Computed values

Task: estimate the r2SCAN+rVV10 result for the etch step CH2F2(g) → CH2F (on 1 N) + F (on 1 Ga) (CH2F2 breaking its C-F bond) on unpassivated GaN(10-10) surface (0.99 nm² cell).
Answer: dipole change Δμ per cell along the outward surface normal (adsorbed-product state minus starting surface) -0.33 e Å

Q: What does r2SCAN+rVV10 give for the etch step (*O)3Si(OH) + H2O(g) → (*O)2Si(OH)2 + *OH (H2O breaking the Si-O back bond, with a neighbouring group of the surface as the proton's relay) on amorphous SiO2 terminated with free OH groups at 1.4 per nm² (at the Si that starts bonded to O at 1.62, O at 1.64, O at 1.64 and O at 1.66 Å, whose 1.64 Å bond breaks, 1.45 nm² cell) (remark: one patch of a glass that a learned potential made; one site of one small amorphous model; other bonds change too; the product has a lower form; the surface is metastable, as it has a lower form)?
A: The dipole change Δμ per cell along the outward surface normal (adsorbed-product state minus starting surface) is -0.01 e Å.

Task: estimate the r2SCAN+rVV10 result for the reaction PH2C(CH3)3(g) → PHC(CH3)3* + H* (dissociative adsorption; PHC(CH3)3 goes to the In atom and H to the P atom) at two top atoms that surface each other across a trough (bare In and bare P) on clean InP(110) surface (1.47 nm² cell).
Answer: change in outward dipole moment per cell from the initial surface to the transition state 0.35 e Å and change in the cell's outward dipole (with the products adsorbed, from the surface before the step) 0.16 e Å

Q: What does r2SCAN+rVV10 give for the reaction GaCH3(g) → GaCH3* (adsorption of a growth species) on H-terminated GaP(001)-(2×2) (one H on each dimer, 1.18 nm² cell)?
A: The change in the cell's outward dipole (with the molecule adsorbed, from the slab before adsorption) is 0.08 e Å.

Q: What does r2SCAN+rVV10 give for a neutral C atom on Si's site in clean Si(001)-2×1, strained by −1.5% in its plane (2.29 nm² cell)?
A: The change in the cell's outward dipole (with C in the sixth atomic layer, from the slab with C in the ninth atomic layer) is 0.00 e Å.

Q: What does r2SCAN+rVV10 give for the etch step (*Ge)(*GeH)2GeF + HF(g) + H2O(g) → (*Ge)(*GeH)GeF2 + *GeH2 + H2O(g) (HF breaking the Ge-Ge chain bond, with H2O as the proton's relay) on hydrogen-terminated germanium (110) with one Ge-H bond per top-layer atom (1.36 nm² cell)?
A: The change in outward dipole moment per cell from the initial surface to the transition state is -0.06 e Å, the Hirshfeld atomic charge q(F) of the reacting atom at the TS is -0.26 e, the Hirshfeld atomic charge q(O) of the reacting atom at the TS is -0.19 e and the post-reaction outward dipole of the simulation cell minus that of the pre-reaction surface (any gas-phase product excluded) is -0.08 e Å.

Q: What does r2SCAN+rVV10 give for the reaction Si-H* + SiH3(NSi2H6) → Si-NSi2H6* + SiH4 (ligand's swap with surface hydrogen) on H:Si(100)-2×1 with both atoms of every dimer singly terminated (1.18 nm² cell) (remark: the saddle covers only part of the step)?
A: The change in outward dipole moment per cell from the initial surface to the transition state is 0.30 e Å, the Hirshfeld atomic charge q of the H reaction center at the transition state is -0.10 e and the Hirshfeld atomic charge q of the N reaction center at the transition state is -0.28 e.

Task: estimate the r2SCAN+rVV10 result for the etch step (*Ge)(*GeH)(*Si)Si(OH) + HF(g) → (*Ge)(*Si)SiF(OH) + *GeH2 (HF breaking the Si-Ge dimer bond) on Si0.5Ge0.5(100), with OH on each dimer's Si and H on its Ge, on alternate sides of the row (at the Si that starts bonded to O at 1.66, Si at 2.36, Ge at 2.40 and Ge at 2.46 Å, whose 2.46 Å bond breaks, 1.22 nm² cell) (remark: one random arrangement of the alloy).
Answer: change in outward dipole moment per cell from the initial surface to the transition state -0.04 e Å, Hirshfeld atomic charge q(Si) of the reacting atom at the TS 0.26 e, Hirshfeld atomic charge q(Ge) of the reacting atom at the TS -0.01 e, Hirshfeld atomic charge q(F) of the reacting atom at the TS -0.13 e, Hirshfeld atomic charge q(H) of the reacting atom at the TS 0.08 e and dipole change Δμ per cell along the outward surface normal (adsorbed-product state minus starting surface) -0.04 e Å

Task: estimate the r2SCAN+rVV10 result for the etch step (*N)2SiF2 + COF2(g) → (*N)SiF3 + *N(COF) (COF2 breaking the Si-N back bond; once the site has reacted with 1 HF) on amorphous Si3N4 surface with 4.3 F/nm² and 4.3 NH/nm² (at the Si that starts bonded to F at 1.58, F at 1.58, N at 1.72 and N at 1.74 Å, whose 1.72 Å bond breaks, 1.16 nm² cell) (remark: its edge-sharing tetrahedra may be unusually reactive; one patch of a glass that a learned potential made; one site of one small amorphous model; the surface is metastable, as it has a lower form).
Answer: dipole change Δμ per cell along the outward surface normal (adsorbed-product state minus starting surface) -0.35 e Å

Q: What does r2SCAN+rVV10 give for the etch step *Al + *NH2 + HF(g) + HF(g) → *Al-F + HF(g) + NH3(g) (HF turning NH2 into NH3, with a second HF as the proton's relay) on AlN(10-10) with all top-layer Al and N atoms singly terminated by NH2 and H, respectively (0.93 nm² cell)?
A: The post-reaction outward dipole of the simulation cell minus that of the pre-reaction surface (any gas-phase product excluded) is -0.15 e Å.

Q: What does r2SCAN+rVV10 give for the reaction Hf(NMe2)4 → Hf(NMe2)3* + NMe2* (dissociative adsorption) on adsorbate-free amorphous HfO2 (1.19 nm² cell) (remark: one patch of a glass that a learned potential made; the saddle covers only a later part of the step; the saddle may be that of another motion)?
A: The change in outward dipole moment per cell from the initial surface to the transition state is 0.85 e Å.

Task: estimate the r2SCAN+rVV10 result for the etch step PF3(g) → F (on 2 Mg) + PF2 (on 2 Mg and 1 O) (PF3 breaking its P-F bond) on unpassivated MgO(100) surface (1.41 nm² cell) (remark: the product is barely a minimum).
Answer: dipole change Δμ per cell along the outward surface normal (adsorbed-product state minus starting surface) -0.45 e Å